| crystal | system | method | remark | result |
|---|---|---|---|---|
| dissociation of adsorbed CH2OH into adsorbed CHOH and H on Ir(211) | - | harmonic transition-state theory on RPBE//rev-vdW-DF2 | no saddle, as the path falls straight to the products | log10 of the rate constant of the forward reaction in s⁻¹ at 200 °C 12.4; log10 of the rate constant of the forward reaction in s⁻¹ at 300 °C 12.5; log10 of the rate constant of the forward reaction in s⁻¹ at 400 °C 12.5; log10 of the site-normalized backward rate constant in s⁻¹ at unit coverages, 300 °C 6.1 |
| reaction Mo(acac)* → Mo* + acac* on Mo(111) | acac: acetylacetonate | harmonic transition-state theory on r2SCAN+rVV10//rev-vdW-DF2 | the same calculation in rev-vdW-DF2 missed its lab check on barriers; the barrier may be too low, as DFT didn't follow the whole path; an earlier saddle may be higher; the saddle is mainly another motion than the bond's breaking | log10 of the rate constant of the forward reaction in s⁻¹ at 200 °C 3.3; log10 of the rate constant of the forward reaction in s⁻¹ at 300 °C 5.1; log10 of the rate constant of the forward reaction in s⁻¹ at 400 °C 6.3; log10 of the site-normalized backward rate constant in s⁻¹ at unit coverages, 300 °C 4.4 |
| the reaction CCHCHCHC* → CHCHC* + CHC* on Rh(211) | - | harmonic transition-state theory on RPBE//rev-vdW-DF2 | - | log10 of the rate constant of the forward reaction in s⁻¹ at 200 °C 0.9; log10 of the rate constant of the forward reaction in s⁻¹ at 300 °C 3.0; log10 of the rate constant of the forward reaction in s⁻¹ at 400 °C 4.6; log10 of the site-normalized backward rate constant in s⁻¹ at unit coverages, 300 °C 1.2 |
| dissociation step *CHC → *CH + *C on the (110) facet of CoSi2 terminated by both Co and Si | - | harmonic transition-state theory on optB88-vdW//rev-vdW-DF2 | the same calculation in rev-vdW-DF2 missed its lab check on barriers | log10 of the rate constant of the forward reaction in s⁻¹ at 200 °C -3.6; log10 of the rate constant of the forward reaction in s⁻¹ at 300 °C -0.7; log10 of the rate constant of the forward reaction in s⁻¹ at 400 °C 1.3; log10 of the site-normalized backward rate constant in s⁻¹ at unit coverages, 300 °C 0.9 |
| I2* ⟶ 2 I* on TaSi2(10-12) with Si termination | - | harmonic transition-state theory on RPBE//rev-vdW-DF2 | the saddle is mainly another motion than the bond's breaking | log10 of the rate constant of the forward reaction in s⁻¹ at 200 °C 10.5; log10 of the rate constant of the forward reaction in s⁻¹ at 300 °C 10.8; log10 of the rate constant of the forward reaction in s⁻¹ at 400 °C 11.0; log10 of the reactive sticking coefficient at 300 °C -2.4 |
| ligand-dissociation step Ni(CH3NC(CH3)NCH2)* ⟶ Ni* + CH3NC(CH3)NCH2* at the Ni(111) surface | - | harmonic transition-state theory on optB88-vdW//rev-vdW-DF2 | the same calculation in rev-vdW-DF2 missed its lab check on barriers | log10 of the rate constant of the forward reaction in s⁻¹ at 200 °C 8.5; log10 of the rate constant of the forward reaction in s⁻¹ at 300 °C 9.2; log10 of the rate constant of the forward reaction in s⁻¹ at 400 °C 9.7; log10 of the site-normalized backward rate constant in s⁻¹ at unit coverages, 300 °C 10.6 |
| reaction Al(iPr-amd)(C2H5)* → Al(iPr-amd)* + C2H5* on Al/Co-terminated CoAl(110) | iPr-amd: N,N'-diisopropylacetamidinate | harmonic transition-state theory on rev-vdW-DF2 | this method missed its lab check on barriers | log10 of the rate constant of the forward reaction in s⁻¹ at 200 °C 12.8; log10 of the rate constant of the forward reaction in s⁻¹ at 300 °C 12.9; log10 of the rate constant of the forward reaction in s⁻¹ at 400 °C 13.0; log10 of the site-normalized backward rate constant in s⁻¹ at unit coverages, 300 °C 7.6 |
| reaction CH2N* → HCN* + H* on Si-terminated ZrSi2(021) (axes c < a < b) | - | harmonic transition-state theory on optB88-vdW//rev-vdW-DF2 | the same calculation in rev-vdW-DF2 missed its lab check on barriers | log10 of the rate constant of the forward reaction in s⁻¹ at 200 °C 1.6; log10 of the rate constant of the forward reaction in s⁻¹ at 300 °C 3.6; log10 of the rate constant of the forward reaction in s⁻¹ at 400 °C 5.0; log10 of the site-normalized backward rate constant in s⁻¹ at unit coverages, 300 °C 4.5 |
| reaction Cu(hfac)(vtms)* + H* → Cu(vtms)* + Hhfac* on Al-terminated θ-CuAl2(001) | Hhfac: hexafluoroacetylacetone (enol), hfac: hexafluoroacetylacetonate, vtms: vinyltrimethylsilane, SiC5H12 | harmonic transition-state theory on rev-vdW-DF2 | this method missed its lab check on barriers; only an estimate, as no saddle converged | log10 of the forward rate constant in site⁻¹ s⁻¹ at 200 °C and unit coverages 4.8; log10 of the forward rate constant in site⁻¹ s⁻¹ at 300 °C and unit coverages 6.2; log10 of the forward rate constant in site⁻¹ s⁻¹ at 400 °C and unit coverages 7.2; log10 of the site-normalized backward rate constant in s⁻¹ at unit coverages, 300 °C 3.4 |
| scission of surface-bound Ti(HCl)(NH)Cl3 into surface-bound Ti(NH)Cl3 and HCl on the N/Ti termination of TiN(100) | - | harmonic transition-state theory on r2SCAN+rVV10//rev-vdW-DF2 | the same calculation in rev-vdW-DF2 missed its lab check on barriers; freeing the products takes more than this barrier; only an estimate, as no saddle converged; a reactant or product has no intact minimum | log10 of the rate constant of the forward reaction in s⁻¹ at 200 °C 10.2; log10 of the rate constant of the forward reaction in s⁻¹ at 300 °C 10.6; log10 of the rate constant of the forward reaction in s⁻¹ at 400 °C 10.9 |
| SiH2I* ⟶ SiH2* + I* at the Si-terminated (011) facet of PtSi (lattice constants b < a < c) | - | harmonic transition-state theory on r2SCAN+rVV10//rev-vdW-DF2 | the same calculation in rev-vdW-DF2 missed its lab check on barriers | log10 of the rate constant of the forward reaction in s⁻¹ at 200 °C 9.3; log10 of the rate constant of the forward reaction in s⁻¹ at 300 °C 9.9; log10 of the rate constant of the forward reaction in s⁻¹ at 400 °C 10.3; log10 of the site-normalized backward rate constant in s⁻¹ at unit coverages, 300 °C 6.2 |
| surface reaction cyclo[C(CH2CH3)(O)CHCHCHCH](ads) → EtCp(ads) + O(ads) on Ru(0001) | - | harmonic transition-state theory on optB88-vdW//rev-vdW-DF2 | the same calculation in rev-vdW-DF2 missed its lab check on barriers | log10 of the rate constant of the forward reaction in s⁻¹ at 200 °C 12.1; log10 of the rate constant of the forward reaction in s⁻¹ at 300 °C 12.2; log10 of the rate constant of the forward reaction in s⁻¹ at 400 °C 12.4; log10 of the site-normalized backward rate constant in s⁻¹ at unit coverages, 300 °C -1.3 |
| *CH3CH2CH2 → *CH3CH2CH + *H on t-MoSi2(112) (tetragonal phase, Si-terminated) | - | harmonic transition-state theory on r2SCAN+rVV10//rev-vdW-DF2 | the same calculation in rev-vdW-DF2 missed its lab check on barriers; the barrier may be too low, as DFT didn't follow the whole path | log10 of the rate constant of the forward reaction in s⁻¹ at 200 °C -1.5; log10 of the rate constant of the forward reaction in s⁻¹ at 300 °C 1.0; log10 of the rate constant of the forward reaction in s⁻¹ at 400 °C 2.8; log10 of the site-normalized backward rate constant in s⁻¹ at unit coverages, 300 °C 3.7 |
| dissociation of adsorbed SiF3N(CH3)2 into adsorbed N(CH3)2 and SiF3 on the Si-terminated Mo3Si(110) surface | - | harmonic transition-state theory on RPBE//rev-vdW-DF2 | DFT didn't follow the whole path; the reactant is unbound in this method, so this means little | log10 of the rate constant of the forward reaction in s⁻¹ at 200 °C 5.3; log10 of the rate constant of the forward reaction in s⁻¹ at 300 °C 6.3; log10 of the rate constant of the forward reaction in s⁻¹ at 400 °C 7.0 |
| AlH2(N(CH3)3)* → AlH2* + N(CH3)3* on the Al-terminated Al3Ta(110) surface | - | harmonic transition-state theory on rev-vdW-DF2 | this method missed its lab check on barriers | log10 of the rate constant of the forward reaction in s⁻¹ at 200 °C 6.5; log10 of the rate constant of the forward reaction in s⁻¹ at 300 °C 7.7; log10 of the rate constant of the forward reaction in s⁻¹ at 400 °C 8.6; log10 of the site-normalized backward rate constant in s⁻¹ at unit coverages, 300 °C 8.1 |
| surface dissociation step SiF2I* + * → SiF2* + I* on Co/Si-terminated CoSi(100) | - | harmonic transition-state theory on r2SCAN+rVV10//rev-vdW-DF2 | the same calculation in rev-vdW-DF2 missed its lab check on barriers; the slab's lower magnetic state isn't used | log10 of the rate constant of the forward reaction in s⁻¹ at 200 °C 10.6; log10 of the rate constant of the forward reaction in s⁻¹ at 300 °C 11.0; log10 of the rate constant of the forward reaction in s⁻¹ at 400 °C 11.3; log10 of the site-normalized backward rate constant in s⁻¹ at unit coverages, 300 °C 11.7 |
| the reaction CCHCHO* → CCHCO* + H* on Co(0001) | - | harmonic transition-state theory on RPBE//rev-vdW-DF2 | - | log10 of the rate constant of the forward reaction in s⁻¹ at 200 °C 6.4; log10 of the rate constant of the forward reaction in s⁻¹ at 300 °C 7.5; log10 of the rate constant of the forward reaction in s⁻¹ at 400 °C 8.3; log10 of the site-normalized backward rate constant in s⁻¹ at unit coverages, 300 °C 8.7 |
| F atom transfer from adsorbed SiF3N(CH3)2 to the Si-terminated NiSi2(111) surface, leaving SiF2N(CH3)2* | - | harmonic transition-state theory on rev-vdW-DF2 | this method missed its lab check on barriers; DFT didn't follow the whole path | log10 of the rate constant of the forward reaction in s⁻¹ at 200 °C 4.9; log10 of the rate constant of the forward reaction in s⁻¹ at 300 °C 5.9; log10 of the rate constant of the forward reaction in s⁻¹ at 400 °C 6.6; log10 of the site-normalized backward rate constant in s⁻¹ at unit coverages, 300 °C 3.5; log10 of the reactive sticking coefficient at 300 °C -7.1 |
| reaction SiC* → C* + Si* on Si-terminated MnP-type RhSi(011) (axes b < a < c) | - | harmonic transition-state theory on r2SCAN+rVV10//rev-vdW-DF2 | the same calculation in rev-vdW-DF2 missed its lab check on barriers; the surface itself rearranges | log10 of the rate constant of the forward reaction in s⁻¹ at 200 °C 9.2; log10 of the rate constant of the forward reaction in s⁻¹ at 300 °C 9.9; log10 of the rate constant of the forward reaction in s⁻¹ at 400 °C 10.3 |
| CH3CH(CH3)O* → CH3CHCH3* + O* on the Si-terminated C54-TiSi2(111) surface | - | harmonic transition-state theory on rev-vdW-DF2 | this method missed its lab check on barriers | log10 of the rate constant of the forward reaction in s⁻¹ at 200 °C 3.6; log10 of the rate constant of the forward reaction in s⁻¹ at 300 °C 5.4; log10 of the rate constant of the forward reaction in s⁻¹ at 400 °C 6.6; log10 of the site-normalized backward rate constant in s⁻¹ at unit coverages, 300 °C -0.8 |
| (CH3)2NNH2(ads) → N(CH3)2(ads) + NH2(ads) on ε-TaN(10-11) (N termination) | - | harmonic transition-state theory on rev-vdW-DF2 | this method missed its lab check on barriers | log10 of the rate constant of the forward reaction in s⁻¹ at 200 °C 10.6; log10 of the rate constant of the forward reaction in s⁻¹ at 300 °C 11.2; log10 of the rate constant of the forward reaction in s⁻¹ at 400 °C 11.5; log10 of the site-normalized backward rate constant in s⁻¹ at unit coverages, 300 °C -18.6; log10 of the reactive sticking coefficient at 300 °C 0.0 |
| the reaction TiHF3* → TiF3* + H* on Al-terminated Al3Ti(110) | - | harmonic transition-state theory on rev-vdW-DF2 | this method missed its lab check on barriers | log10 of the rate constant of the forward reaction in s⁻¹ at 200 °C 5.0; log10 of the rate constant of the forward reaction in s⁻¹ at 300 °C 6.5; log10 of the rate constant of the forward reaction in s⁻¹ at 400 °C 7.6; log10 of the site-normalized backward rate constant in s⁻¹ at unit coverages, 300 °C 10.5 |
| H abstraction from adsorbed cyclo[C(CH2CH3)(SiH2)CHCHCHCH] giving adsorbed cyclo[C(CH2CH3)(SiH)CHCHCHCH] and adsorbed H on Ni-terminated δ-Ni2Si(100) (b < a < c setting) | - | harmonic transition-state theory on RPBE//rev-vdW-DF2 | - | log10 of the rate constant of the forward reaction in s⁻¹ at 200 °C 12.2; log10 of the rate constant of the forward reaction in s⁻¹ at 300 °C 12.4; log10 of the rate constant of the forward reaction in s⁻¹ at 400 °C 12.6; log10 of the site-normalized backward rate constant in s⁻¹ at unit coverages, 300 °C 11.6 |
| the reaction Ir(CH3C(O)CHC(CH2)O)(acac)* → Ir(acac)* + CH3C(O)CHC(CH2)O* on Si-terminated IrSi(011) (axes b < a < c) | acac: acetylacetonate | harmonic transition-state theory on optB88-vdW//rev-vdW-DF2 | the same calculation in rev-vdW-DF2 missed its lab check on barriers; the barrier may be too low, as DFT didn't follow the whole path; the barrier may be far too high, as the path may not begin at the reactant's lowest pose | log10 of the rate constant of the forward reaction in s⁻¹ at 200 °C 5.1; log10 of the rate constant of the forward reaction in s⁻¹ at 300 °C 6.9; log10 of the rate constant of the forward reaction in s⁻¹ at 400 °C 8.1; log10 of the site-normalized backward rate constant in s⁻¹ at unit coverages, 300 °C 1.9 |